Relaxed structures from a DFT study of these cases:
- a Ge dangling bond (backed by two Si and one Ge) with added OH near the interface of SiO2 on relaxed Si0.5Ge0.5(001)
- a Ge dangling bond (backed by two Si and one Ge) near the interface of SiO2 on relaxed Si0.5Ge0.5(001)

They can include metastable forms and reference structures, such as a clean host or a free molecule. Learned potentials proposed many of the starting structures, and made any amorphous part.

A periodic cell (Ge47H4O73Si89, charge +2), relaxed in r2SCAN:
213
Lattice="11.1006 0 0 0 11.1006 0 0.0499 0.6202 30.3851" pbc="T T T"
O 10.421 5.563 0.134
O 10.952 0.368 0.326
O 5.378 9.189 0.388
Ge 6.633 1.166 0.512
Ge 1.674 7.333 0.469
O 3.533 10.957 0.451
Si 4.687 4.78 0.691
Si 6.613 6.296 0.722
Si 0.965 1.474 0.797
Si 9.923 10.28 0.797
Si 9.519 4.455 0.904
Si 5.851 8.307 1.688
Si 2.71 0.323 1.822
Ge 5.622 2.935 1.913
Si 2.842 5.749 1.864
Ge 0.102 8.574 1.922
Si 8.225 0.172 2.035
Ge 10.976 3.045 2.1
Si 8.187 5.655 2.321
Ge 4.225 7.193 3.211
Ge 4.12 1.598 3.288
Si 1.453 4.393 3.296
Ge 9.723 7.187 3.341
Si 6.974 9.749 3.286
Si 1.525 9.904 3.297
Ge 9.589 1.583 3.442
Si 6.925 4.176 3.543
Ge 5.527 11.183 4.636
Ge 0.028 0.139 4.686
Si 2.78 3.007 4.702
Ge 0.027 5.726 4.71
Ge 5.499 5.693 4.725
Si 2.857 8.539 4.691
Si 8.364 8.536 4.758
Si 8.32 2.928 4.917
Ge 6.926 1.465 6.143
Ge 1.418 1.582 6.083
Si 4.106 4.351 6.132
Si 9.728 4.358 6.146
Ge 1.457 7.136 6.082
Ge 6.984 7.09 6.093
Si 4.158 9.887 6.114
Si 9.72 9.9 6.121
Si 2.779 0.158 7.474
Ge 0.031 2.985 7.521
Ge 5.54 2.965 7.49
Si 2.759 5.709 7.512
Si 8.337 5.7 7.506
Ge 0.035 8.538 7.498
Ge 5.583 8.527 7.495
Si 8.34 11.218 7.523
Ge 4.121 1.567 8.884
Ge 9.691 1.561 8.891
Si 6.977 4.323 8.876
Si 1.418 4.356 8.913
Ge 4.144 7.115 8.879
Ge 9.693 7.119 8.88
Si 1.438 9.906 8.887
Si 6.985 9.879 8.908
Si 2.792 2.997 10.281
Si 8.333 2.974 10.273
Ge 5.553 5.68 10.269
Ge 11.088 5.701 10.287
Si 2.796 8.539 10.27
Si 8.334 8.521 10.283
Ge 0.023 11.254 10.291
Ge 5.56 11.263 10.266
Si 4.167 9.895 11.649
Ge 1.439 1.607 11.678
Ge 6.954 1.594 11.679
Si 4.145 4.337 11.684
Si 9.68 4.325 11.665
Ge 1.424 7.122 11.653
Ge 6.958 7.107 11.661
Si 9.7 9.877 11.65
Si 2.772 5.7 13.044
Si 8.302 5.674 13.027
Si 8.33 11.246 13
Si 2.84 11.279 13.022
Ge 5.558 3.017 13.126
Ge 11.119 3.021 13.081
Ge 5.533 8.525 13.067
Ge 11.101 8.514 13.053
Si 1.433 9.959 14.336
Ge 9.673 1.56 14.382
Ge 9.683 7.018 14.41
Si 7.027 9.852 14.387
Ge 4.151 1.555 14.516
Si 1.446 4.378 14.488
Si 6.924 4.458 14.515
Ge 4.085 7.112 14.461
Si 8.312 2.989 15.744
Ge 11.097 11.235 15.744
Si 2.628 8.529 15.797
Si 8.37 8.48 15.771
Si 2.757 2.993 15.898
Ge 0.09 5.778 15.931
Ge 5.761 11.255 15.85
Ge 5.509 5.848 15.969
Si 10.168 9.411 16.97
Ge 4.135 9.886 16.971
Si 1.192 1.638 17.122
Si 0.818 7.761 17.139
Si 7.176 1.585 17.196
Ge 9.795 4.199 17.226
Si 4.217 4.3 17.278
Si 6.974 7.296 17.264
O 11.08 2.695 17.845
O 8.408 0.957 18.11
O 7.742 6.153 18.14
O 6.375 8.394 18.349
O 1.819 0.8 18.407
Si 5.485 2.627 18.406
O 3.309 5.101 18.427
O 9.793 9.836 18.519
H 3.916 9.966 18.471
O 4.336 1.476 18.668
H 10.801 2.374 18.72
O 1.036 7.611 18.771
Si 8.812 5.412 19.095
Si 8.908 10.99 19.228
Si 2.915 1.48 19.431
O 2.301 2.957 19.584
O 0.897 5.127 19.553
Si 2.398 4.548 19.656
O 9.848 6.52 19.651
Si 6.563 9.052 19.837
O 7.57 10.317 19.836
O 6.051 3.05 19.863
Si 0.351 6.627 19.865
O 9.876 0.692 20.278
O 8.065 4.668 20.31
O 5.111 9.558 20.361
O 3.133 0.841 20.869
Si 6.63 4.153 20.888
O 5.556 5.356 20.928
O 7.113 7.938 20.883
O 2.984 4.928 21.095
O 3.872 7.366 21.102
O 0.701 7.107 21.347
Si 4.186 5.864 21.614
Si 4.314 8.841 21.598
Si 10.415 11.399 21.786
O 9.865 9.898 21.974
O 0.918 11.375 21.996
O 3.022 9.672 22.061
Si 2.518 11.212 22.179
O 6.838 3.437 22.296
Si 6.861 7.906 22.499
O 5.428 8.638 22.773
O 9.776 1.304 22.852
Si 0.552 6.903 22.948
O 6.88 6.393 23.037
O 4.211 5.774 23.22
O 11.011 5.47 23.302
O 8.014 8.662 23.287
Si 9.539 9.12 23.352
O 10.643 7.988 23.548
O 3.08 0.698 23.567
O 1.985 7.065 23.649
Si 6.533 3.026 23.833
O 5.118 2.278 23.944
Si 9.243 1.977 24.225
O 9.678 3.504 24.155
O 7.632 1.935 24.283
Si 3.209 6.319 24.385
Si 10.085 4.991 24.542
Si 7.172 5.903 24.567
O 9.599 10.083 24.605
Si 3.99 1.417 24.713
O 6.596 4.392 24.713
O 8.772 5.909 24.738
O 2.723 5.056 25.241
O 3.946 7.398 25.319
O 3.056 2.468 25.494
O 9.831 1.304 25.572
O 6.517 6.968 25.598
O 4.632 11.495 25.805
O 10.9 5.028 25.923
Si 10.162 10.851 25.874
O 0.662 10.646 26.016
Si 3.136 3.881 26.261
Si 5.191 7.569 26.341
O 5.266 9.128 26.773
O 4.587 4.159 26.915
Si 4.483 10.515 27.106
O 9.462 10.251 27.206
O 2.9 10.246 27.32
Si 1.439 10.888 27.424
O 2.135 3.852 27.501
Si 10.612 4.998 27.507
O 1.393 1.364 27.716
O 4.966 6.67 27.666
O 9.104 5.514 27.817
O 10.803 3.486 28.094
Si 5.145 5.113 28.093
O 0.563 6.025 28.201
Si 1.184 2.842 28.3
O 6.692 4.674 28.254
O 4.998 11.16 28.522
Si 10.136 9.689 28.567
O 0.602 10.145 28.593
O 10.18 8.09 28.723
Si 7.965 5.367 28.953
Si 0.144 7.044 29.389
O 4.393 4.943 29.52
O 7.437 6.771 29.624
H 7.409 2.31 29.669
O 9.313 10.315 29.805
O 1.601 2.836 29.855
O 8.574 4.426 30.145
Si 5.043 11.266 30.162
H 2.759 8.956 30.35

A periodic cell (Ge47H4O73Si89, charge +1, net moment 1 μB), relaxed in r2SCAN:
213
Lattice="11.1006 0 0 0 11.1006 0 0.0499 0.6202 30.3851" pbc="T T T"
O 10.407 5.567 0.123
O 10.949 0.373 0.317
O 5.371 9.19 0.391
O 3.528 10.96 0.445
Ge 6.631 1.169 0.518
Ge 1.67 7.332 0.475
Si 4.685 4.781 0.695
Si 6.609 6.299 0.724
Si 0.962 1.477 0.799
Si 9.923 10.284 0.798
Si 9.514 4.457 0.905
Si 5.847 8.307 1.692
Si 2.705 0.324 1.821
Ge 5.617 2.936 1.917
Si 2.841 5.747 1.866
Ge 0.097 8.577 1.923
Si 8.224 0.171 2.035
Ge 10.973 3.047 2.099
Si 8.182 5.655 2.321
Ge 4.224 7.191 3.215
Ge 4.115 1.596 3.289
Si 1.45 4.393 3.3
Ge 9.72 7.185 3.343
Si 6.971 9.749 3.287
Si 1.523 9.904 3.299
Ge 9.587 1.583 3.445
Si 6.922 4.175 3.547
Ge 5.524 11.185 4.635
Ge 0.024 0.137 4.686
Si 2.775 3.004 4.702
Ge 0.024 5.726 4.709
Ge 5.496 5.689 4.728
Si 2.851 8.538 4.69
Si 8.359 8.535 4.757
Si 8.317 2.926 4.917
Ge 6.922 1.465 6.146
Ge 1.413 1.579 6.085
Si 4.101 4.347 6.135
Si 9.725 4.357 6.147
Ge 1.452 7.135 6.085
Ge 6.979 7.089 6.095
Si 4.152 9.887 6.11
Si 9.716 9.898 6.122
Si 2.775 0.154 7.472
Ge 0.025 2.984 7.518
Ge 5.535 2.961 7.492
Si 2.753 5.707 7.51
Si 8.332 5.696 7.504
Ge 0.029 8.536 7.499
Ge 5.574 8.529 7.488
Si 8.335 11.217 7.521
Ge 4.115 1.559 8.886
Ge 9.69 1.556 8.891
Si 1.415 4.349 8.911
Si 6.972 4.322 8.878
Ge 4.141 7.116 8.875
Ge 9.687 7.116 8.882
Si 1.434 9.904 8.889
Si 6.974 9.876 8.902
Si 2.785 2.99 10.275
Si 8.328 2.967 10.271
Ge 5.549 5.686 10.26
Ge 11.084 5.694 10.283
Si 2.793 8.536 10.27
Si 8.318 8.517 10.272
Ge 0.021 11.254 10.291
Ge 5.554 11.257 10.27
Ge 1.419 7.114 11.648
Si 9.68 9.874 11.634
Ge 1.443 1.598 11.686
Ge 6.951 1.591 11.68
Si 4.141 4.337 11.666
Si 9.676 4.318 11.664
Ge 6.946 7.112 11.665
Si 4.16 9.891 11.659
Si 2.773 5.689 13.034
Si 8.296 5.67 13.021
Ge 11.082 8.517 13.02
Si 8.318 11.234 13.001
Si 2.839 11.278 13.036
Ge 5.546 3.025 13.105
Ge 11.114 3.013 13.082
Ge 5.525 8.517 13.079
Si 1.419 9.923 14.315
Ge 9.668 1.548 14.383
Ge 9.683 7.017 14.394
Si 7.011 9.857 14.406
Ge 4.193 1.554 14.514
Si 1.45 4.365 14.486
Si 6.916 4.455 14.506
Ge 4.06 7.104 14.468
Si 8.295 2.975 15.739
Ge 11.109 11.221 15.733
Si 2.623 8.534 15.771
Si 8.368 8.472 15.761
Si 2.77 2.971 15.89
Ge 0.092 5.777 15.917
Ge 5.723 11.23 15.864
Ge 5.506 5.851 15.966
Si 10.167 9.406 16.957
Ge 3.908 10.073 16.968
Si 1.215 1.608 17.118
Si 0.822 7.766 17.114
Si 7.153 1.564 17.182
Ge 9.802 4.181 17.2
Si 4.215 4.295 17.268
Si 6.987 7.286 17.263
O 11.095 2.698 17.811
O 8.395 0.959 18.112
O 7.751 6.105 18.102
Si 5.476 2.621 18.398
O 3.313 5.098 18.426
O 6.462 8.37 18.386
O 1.764 0.83 18.476
H 3.974 9.805 18.462
O 9.794 9.839 18.509
O 4.315 1.489 18.69
H 10.845 2.406 18.704
O 1.032 7.614 18.754
Si 8.823 5.388 19.07
Si 8.917 10.996 19.218
Si 2.899 1.495 19.456
O 2.302 2.975 19.632
O 0.9 5.136 19.557
O 9.842 6.514 19.634
Si 2.402 4.564 19.659
Si 0.344 6.636 19.846
O 6.051 3.05 19.855
Si 6.603 9.051 19.851
O 7.599 10.325 19.868
O 9.893 0.69 20.273
O 8.075 4.662 20.302
O 5.152 9.565 20.379
O 3.134 0.859 20.897
Si 6.639 4.149 20.874
O 5.569 5.356 20.932
O 7.147 7.949 20.919
O 2.984 4.963 21.098
O 3.903 7.379 21.113
O 0.683 7.121 21.335
Si 4.203 5.873 21.614
Si 4.345 8.854 21.605
Si 10.42 11.393 21.779
O 9.848 9.901 21.98
O 0.921 11.345 22.014
O 3.048 9.676 22.071
Si 2.524 11.207 22.189
O 6.844 3.436 22.288
Si 6.875 7.912 22.523
O 9.794 1.31 22.846
O 5.445 8.649 22.798
Si 0.555 6.912 22.933
O 6.881 6.394 23.051
O 4.224 5.774 23.223
O 11.007 5.484 23.3
O 8.026 8.649 23.336
Si 9.546 9.125 23.362
O 3.076 0.691 23.587
O 1.992 7.06 23.632
O 10.662 8.003 23.556
Si 6.541 3.021 23.822
O 5.127 2.27 23.941
O 9.679 3.512 24.147
Si 9.254 1.982 24.215
O 7.643 1.931 24.273
Si 3.213 6.319 24.376
Si 10.086 4.998 24.54
Si 7.171 5.896 24.575
O 9.615 10.098 24.607
Si 3.997 1.416 24.716
O 6.604 4.382 24.713
O 8.771 5.91 24.751
O 2.721 5.058 25.235
O 3.941 7.397 25.32
O 3.067 2.473 25.497
O 9.844 1.319 25.567
O 6.51 6.953 25.613
O 4.642 11.5 25.813
O 10.902 5.028 25.921
Si 10.175 10.867 25.875
O 0.674 10.658 26.018
Si 3.139 3.888 26.259
Si 5.185 7.566 26.344
O 5.268 9.128 26.771
O 4.59 4.171 26.912
Si 4.49 10.517 27.111
O 9.473 10.268 27.206
O 2.907 10.248 27.323
Si 1.448 10.895 27.428
O 2.139 3.858 27.5
Si 10.612 5.001 27.506
O 1.405 1.371 27.719
O 4.954 6.677 27.675
O 9.104 5.514 27.817
O 10.807 3.487 28.091
Si 5.143 5.119 28.098
O 6.692 4.684 28.249
O 0.563 6.028 28.198
Si 1.19 2.849 28.303
O 5.006 11.159 28.525
Si 10.143 9.697 28.567
O 0.609 10.152 28.595
O 10.187 8.097 28.71
Si 7.965 5.372 28.955
Si 0.143 7.048 29.388
O 4.393 4.939 29.522
O 7.436 6.776 29.623
H 7.4 2.307 29.667
O 9.315 10.318 29.802
O 1.603 2.843 29.857
O 8.571 4.426 30.143
Si 5.042 11.269 30.168
H 2.753 8.95 30.346

A periodic cell (Ge47H4O73Si89, charge +1, net moment 1 μB), relaxed in r2SCAN:
213
Lattice="11.1006 0 0 0 11.1006 0 0.0499 0.6202 30.3851" pbc="T T T"
O 10.421 5.556 0.128
O 10.951 0.376 0.32
O 5.371 9.193 0.392
O 3.529 10.964 0.445
Ge 6.633 1.171 0.519
Ge 1.674 7.333 0.478
Si 4.687 4.782 0.697
Si 6.61 6.302 0.725
Si 0.962 1.48 0.804
Si 9.925 10.287 0.804
Si 9.515 4.455 0.908
Si 5.848 8.31 1.693
Si 2.708 0.327 1.822
Ge 5.621 2.939 1.917
Si 2.844 5.749 1.869
Ge 0.101 8.579 1.925
Si 8.226 0.174 2.038
Ge 10.972 3.047 2.105
Si 8.184 5.659 2.32
Ge 4.226 7.195 3.216
Ge 4.117 1.6 3.29
Si 1.45 4.396 3.301
Ge 9.722 7.189 3.344
Si 6.971 9.752 3.289
Si 1.526 9.907 3.3
Ge 9.587 1.584 3.45
Si 6.925 4.179 3.548
Ge 5.525 11.189 4.636
Ge 0.027 0.14 4.688
Si 2.777 3.008 4.703
Ge 0.026 5.731 4.71
Ge 5.499 5.693 4.728
Si 2.854 8.542 4.692
Si 8.361 8.539 4.758
Si 8.319 2.931 4.92
Ge 6.923 1.47 6.147
Ge 1.416 1.584 6.085
Si 4.103 4.352 6.135
Si 9.727 4.362 6.148
Ge 1.454 7.14 6.086
Ge 6.981 7.093 6.096
Si 4.154 9.892 6.111
Si 9.717 9.902 6.123
Si 2.776 0.159 7.472
Ge 0.028 2.99 7.517
Ge 5.537 2.966 7.493
Si 2.755 5.712 7.51
Si 8.335 5.701 7.504
Ge 0.031 8.54 7.5
Ge 5.577 8.534 7.487
Si 8.337 11.222 7.522
Ge 4.115 1.565 8.886
Ge 9.693 1.562 8.889
Si 6.974 4.327 8.878
Si 1.417 4.356 8.912
Ge 4.142 7.122 8.874
Ge 9.688 7.121 8.882
Si 1.436 9.909 8.889
Si 6.975 9.882 8.902
Si 2.787 2.996 10.276
Si 8.333 2.973 10.268
Ge 5.551 5.692 10.259
Ge 11.086 5.702 10.284
Si 2.795 8.541 10.269
Si 8.32 8.522 10.272
Ge 0.023 11.261 10.289
Ge 5.554 11.262 10.268
Si 9.682 9.881 11.63
Ge 1.444 1.605 11.686
Ge 6.953 1.597 11.673
Si 4.144 4.345 11.665
Si 9.679 4.325 11.663
Ge 1.42 7.122 11.65
Ge 6.947 7.117 11.664
Si 4.16 9.897 11.658
Si 2.772 5.694 13.035
Si 8.3 5.679 13.02
Ge 11.085 8.53 13.02
Si 8.316 11.237 12.995
Si 2.84 11.286 13.035
Ge 5.555 3.033 13.098
Ge 11.117 3.022 13.082
Ge 5.525 8.523 13.078
Si 1.418 9.939 14.32
Ge 9.661 1.556 14.372
Ge 9.687 7.03 14.39
Si 7.012 9.861 14.405
Ge 4.204 1.561 14.502
Si 1.453 4.37 14.492
Si 6.922 4.462 14.504
Ge 4.059 7.112 14.466
Si 8.293 2.973 15.739
Ge 11.092 11.235 15.732
Si 2.621 8.542 15.773
Si 8.37 8.478 15.763
Si 2.782 2.966 15.881
Ge 0.086 5.787 15.914
Ge 5.723 11.237 15.858
Ge 5.509 5.858 15.958
Si 10.166 9.415 16.965
Ge 3.911 10.081 16.964
Si 1.215 1.614 17.105
Si 0.821 7.773 17.113
Si 7.153 1.561 17.184
Ge 9.802 4.18 17.192
Si 4.228 4.294 17.255
Si 6.989 7.285 17.26
O 0.032 2.744 17.805
O 8.387 0.946 18.105
O 7.753 6.102 18.097
Si 5.482 2.627 18.397
O 3.331 5.09 18.427
O 6.457 8.361 18.386
O 1.769 0.826 18.456
H 3.979 9.822 18.459
O 9.796 9.842 18.515
O 4.306 1.516 18.704
H 0.304 2.964 18.714
O 1.035 7.615 18.755
Si 8.823 5.383 19.065
Si 8.915 11 19.223
Si 2.882 1.5 19.45
O 0.909 5.136 19.546
O 2.24 2.978 19.6
O 9.845 6.509 19.627
Si 2.415 4.568 19.655
Si 0.344 6.637 19.842
Si 6.6 9.047 19.848
O 6.052 3.064 19.854
O 7.591 10.32 19.861
O 9.867 0.674 20.301
O 8.078 4.669 20.305
O 5.144 9.554 20.372
O 3.107 0.885 20.901
Si 6.643 4.155 20.877
O 5.575 5.366 20.936
O 7.143 7.949 20.922
O 3.001 4.936 21.097
O 3.884 7.372 21.115
O 0.683 7.102 21.337
Si 4.204 5.87 21.617
Si 4.334 8.849 21.598
Si 10.405 11.378 21.793
O 9.853 9.878 21.995
O 0.908 11.342 22.024
O 3.04 9.683 22.054
Si 2.51 11.211 22.189
O 6.841 3.437 22.29
Si 6.866 7.912 22.525
O 5.431 8.643 22.793
O 9.779 1.286 22.869
Si 0.546 6.891 22.936
O 6.875 6.395 23.053
O 4.217 5.77 23.225
O 11.006 5.458 23.299
O 8.01 8.653 23.345
Si 9.538 9.106 23.374
O 3.07 0.687 23.587
O 1.982 7.05 23.637
O 10.639 7.968 23.56
Si 6.531 3.021 23.823
O 5.115 2.272 23.937
Si 9.239 1.968 24.229
O 9.676 3.495 24.163
O 7.627 1.93 24.281
Si 3.207 6.315 24.38
Si 10.082 4.984 24.542
Si 7.166 5.894 24.575
O 9.62 10.07 24.625
Si 3.991 1.413 24.716
O 6.592 4.382 24.714
O 8.767 5.897 24.748
O 2.722 5.053 25.24
O 3.938 7.396 25.319
O 3.062 2.468 25.502
O 9.818 1.301 25.584
O 6.508 6.952 25.614
O 4.639 11.497 25.811
O 10.9 5.027 25.923
Si 10.167 10.853 25.887
O 0.668 10.66 26.03
Si 3.139 3.883 26.264
Si 5.181 7.565 26.344
O 5.263 9.126 26.773
O 4.589 4.163 26.917
Si 4.487 10.517 27.112
O 9.468 10.254 27.218
O 2.904 10.251 27.328
Si 1.444 10.896 27.438
O 2.138 3.856 27.504
Si 10.612 5.003 27.507
O 1.401 1.371 27.731
O 4.949 6.673 27.673
O 9.104 5.517 27.819
O 10.805 3.49 28.095
Si 5.143 5.117 28.099
O 6.693 4.686 28.25
O 0.565 6.031 28.197
Si 1.188 2.851 28.31
O 5.006 11.16 28.525
Si 10.141 9.691 28.58
O 0.607 10.149 28.604
O 10.185 8.092 28.727
Si 7.965 5.375 28.956
Si 0.149 7.044 29.394
O 4.394 4.939 29.525
O 7.436 6.779 29.623
H 7.403 2.308 29.668
O 9.314 10.317 29.812
O 1.6 2.85 29.863
O 8.571 4.429 30.145
Si 5.043 11.271 30.168
H 2.757 8.952 30.348

A periodic cell (Ge47H4O73Si89, charge +2), relaxed in r2SCAN:
213
Lattice="11.1006 0 0 0 11.1006 0 0.0499 0.6202 30.3851" pbc="T T T"
O 10.437 5.548 0.143
O 10.952 0.369 0.331
O 5.377 9.191 0.39
Ge 6.635 1.167 0.515
Ge 1.679 7.333 0.475
O 3.534 10.96 0.452
Si 4.689 4.781 0.695
Si 6.613 6.298 0.725
Si 0.964 1.476 0.804
Si 9.925 10.281 0.806
Si 9.52 4.451 0.909
Si 5.851 8.309 1.69
Si 2.712 0.325 1.823
Ge 5.624 2.936 1.915
Si 2.845 5.749 1.869
Ge 0.105 8.575 1.927
Si 8.225 0.174 2.041
Ge 10.974 3.043 2.109
Si 8.189 5.657 2.322
Ge 4.226 7.195 3.214
Ge 4.121 1.6 3.29
Si 1.453 4.394 3.299
Ge 9.724 7.189 3.343
Si 6.974 9.75 3.289
Si 1.528 9.906 3.301
Ge 9.588 1.582 3.45
Si 6.927 4.178 3.545
Ge 5.527 11.186 4.638
Ge 0.029 0.14 4.69
Si 2.781 3.009 4.704
Ge 0.028 5.729 4.712
Ge 5.501 5.695 4.727
Si 2.858 8.541 4.695
Si 8.364 8.538 4.759
Si 8.32 2.931 4.921
Ge 6.925 1.468 6.145
Ge 1.419 1.585 6.085
Si 4.107 4.354 6.133
Si 9.729 4.362 6.148
Ge 1.456 7.139 6.084
Ge 6.985 7.093 6.095
Si 4.158 9.89 6.116
Si 9.72 9.902 6.124
Si 2.779 0.162 7.475
Ge 0.033 2.99 7.522
Ge 5.54 2.968 7.492
Si 2.759 5.712 7.513
Si 8.337 5.703 7.508
Ge 0.035 8.54 7.501
Ge 5.584 8.531 7.495
Si 8.34 11.221 7.524
Ge 4.119 1.572 8.885
Ge 9.692 1.566 8.889
Si 6.977 4.327 8.877
Si 1.419 4.361 8.915
Ge 4.143 7.119 8.879
Ge 9.693 7.122 8.882
Si 1.438 9.91 8.888
Si 6.985 9.883 8.909
Si 2.792 3.002 10.282
Si 8.336 2.979 10.271
Ge 5.553 5.685 10.268
Ge 11.088 5.708 10.289
Si 2.796 8.543 10.271
Si 8.333 8.525 10.283
Ge 0.022 11.26 10.29
Ge 5.557 11.267 10.265
Si 4.165 9.9 11.649
Si 9.699 9.883 11.647
Ge 1.438 1.612 11.679
Ge 6.955 1.599 11.672
Si 4.145 4.343 11.684
Si 9.681 4.331 11.665
Ge 1.423 7.129 11.656
Ge 6.957 7.111 11.661
Si 2.77 5.704 13.045
Si 8.304 5.681 13.026
Si 8.324 11.247 12.994
Si 2.839 11.285 13.021
Ge 5.565 3.024 13.118
Ge 11.12 3.028 13.082
Ge 5.532 8.53 13.067
Ge 11.101 8.528 13.053
Si 1.429 9.975 14.344
Ge 9.662 1.566 14.371
Ge 9.684 7.032 14.406
Si 7.024 9.856 14.388
Ge 4.162 1.561 14.503
Si 1.447 4.382 14.493
Si 6.928 4.463 14.512
Ge 4.081 7.12 14.46
Si 8.306 2.985 15.743
Ge 11.075 11.248 15.746
Si 2.623 8.536 15.799
Si 8.369 8.486 15.774
Ge 5.756 11.261 15.847
Si 2.77 2.987 15.887
Ge 0.08 5.787 15.926
Ge 5.511 5.854 15.961
Si 10.163 9.419 16.979
Ge 4.13 9.892 16.969
Si 1.192 1.644 17.105
Si 0.813 7.766 17.139
Si 7.173 1.58 17.2
Ge 9.791 4.196 17.215
Si 4.231 4.297 17.264
Si 6.974 7.296 17.261
O 11.121 2.748 17.833
O 8.4 0.94 18.102
O 7.743 6.152 18.135
O 6.365 8.385 18.348
O 1.822 0.798 18.385
Si 5.489 2.632 18.407
O 3.329 5.093 18.427
O 9.793 9.836 18.529
H 3.916 9.98 18.469
O 4.324 1.501 18.679
H 0.317 2.992 18.729
O 1.037 7.606 18.772
Si 8.809 5.403 19.088
Si 8.903 10.992 19.234
Si 2.896 1.482 19.423
O 0.907 5.12 19.538
O 2.241 2.958 19.553
O 9.85 6.507 19.647
Si 2.414 4.552 19.651
Si 6.555 9.047 19.834
O 7.558 10.312 19.828
O 6.044 3.061 19.865
Si 0.35 6.62 19.862
O 9.841 0.672 20.311
O 8.063 4.67 20.31
O 5.097 9.549 20.353
O 3.107 0.865 20.871
Si 6.631 4.156 20.893
O 5.56 5.364 20.936
O 7.104 7.938 20.886
O 2.999 4.903 21.094
O 3.852 7.358 21.104
O 0.704 7.076 21.35
Si 4.186 5.86 21.619
Si 4.299 8.837 21.591
Si 10.398 11.381 21.802
O 3.01 9.678 22.043
O 9.881 9.868 21.992
O 0.904 11.38 22.007
Si 2.502 11.216 22.178
O 6.836 3.437 22.299
Si 6.849 7.909 22.501
O 5.41 8.635 22.769
O 9.753 1.27 22.88
O 6.873 6.397 23.041
Si 0.542 6.872 22.951
O 4.2 5.769 23.224
O 11.015 5.431 23.302
O 7.994 8.674 23.293
Si 9.531 9.094 23.363
O 10.608 7.934 23.547
O 3.074 0.692 23.567
O 1.97 7.054 23.659
Si 6.52 3.026 23.836
O 5.104 2.28 23.939
Si 9.224 1.956 24.245
O 9.679 3.477 24.179
O 7.613 1.934 24.297
Si 3.201 6.316 24.391
Si 10.082 4.97 24.546
Si 7.166 5.9 24.568
O 9.611 10.041 24.626
Si 3.982 1.413 24.713
O 6.578 4.394 24.714
O 8.767 5.888 24.731
O 2.723 5.052 25.25
O 3.944 7.397 25.317
O 3.049 2.463 25.499
O 9.799 1.275 25.593
O 6.517 6.967 25.602
O 4.627 11.492 25.804
O 10.898 5.029 25.926
Si 10.154 10.828 25.89
O 0.657 10.645 26.032
Si 3.135 3.875 26.268
Si 5.188 7.567 26.341
O 5.261 9.126 26.776
O 4.586 4.149 26.922
Si 4.48 10.515 27.109
O 9.457 10.227 27.221
O 2.898 10.247 27.329
Si 1.435 10.886 27.438
O 2.134 3.848 27.507
Si 10.611 5 27.51
O 1.388 1.361 27.733
O 4.961 6.665 27.665
O 9.104 5.517 27.821
O 10.8 3.487 28.098
Si 5.144 5.109 28.096
O 0.566 6.026 28.202
Si 1.181 2.843 28.309
O 6.693 4.675 28.256
O 5 11.16 28.523
Si 10.135 9.679 28.584
O 0.6 10.138 28.606
O 10.178 8.081 28.746
Si 7.965 5.369 28.956
Si 0.151 7.037 29.398
O 4.394 4.944 29.525
O 7.436 6.773 29.626
H 7.413 2.311 29.672
O 9.311 10.312 29.817
O 1.596 2.844 29.864
O 8.574 4.428 30.148
Si 5.044 11.268 30.163
H 2.762 8.955 30.353
